First-principles data

the reaction MoO2(acac)2* → MoO2(CH3C(O)CHC(CH2)O)(acac)* + H* on Mo(321), acac: acetylacetonate by harmonic transition-state theory on rev-vdW-DF2 (remark: this method missed its lab check on barriers) -> lg(k_fwd/s⁻¹) at 200 °C 12.2, lg(k_fwd/s⁻¹) at 300 °C 12.3, lg(k_fwd/s⁻¹) at 400 °C 12.4, log10(k_rev/s⁻¹) at 300 °C, per site at unit coverages -3.7, log10 of the reaction probability per incident gas molecule at 300 °C 0.0
CH3N(CH3)CH2CHN(CH3)CH3* dissociation to CH3N(CH3)CH2CN(CH3)CH3* + H* at the (0001) surface of cobalt by harmonic transition-state theory on optB88-vdW//rev-vdW-DF2 (remark: the same calculation in rev-vdW-DF2 missed its lab check on barriers) -> lg(k_fwd/s⁻¹) at 200 °C 9.1, lg(k_fwd/s⁻¹) at 300 °C 9.8, lg(k_fwd/s⁻¹) at 400 °C 10.3, log10(k_rev/s⁻¹) at 300 °C, per site at unit coverages 7.4
reaction Ni(CH2CHCH2)(Cp)* + H* → Ni(CH2CHCH2)* + CpH* on Si-terminated NiSi2(111) by harmonic transition-state theory on rev-vdW-DF2 (remark: this method missed its lab check on barriers; the path may rise further; only an estimate, as no saddle converged) -> lg(kf/s⁻¹) at 200 °C, site-normalised, unit coverages 5.1, lg(kf/s⁻¹) at 300 °C, site-normalised, unit coverages 6.6, lg(kf/s⁻¹) at 400 °C, site-normalised, unit coverages 7.7, log10(k_rev/s⁻¹) at 300 °C, per site at unit coverages -5.6
the reaction Mo(NH2)I3* → Mo(NH2)I2* + I* on Mo/N-terminated β-Mo2N(001) by harmonic transition-state theory on rev-vdW-DF2 (remark: this method missed its lab check on barriers; the program warned about an electronic state; close to its periodic image, so may depend on the cell's size; further bonds break past the saddle) -> lg(k_fwd/s⁻¹) at 200 °C 10.3, lg(k_fwd/s⁻¹) at 300 °C 10.8, lg(k_fwd/s⁻¹) at 400 °C 11.1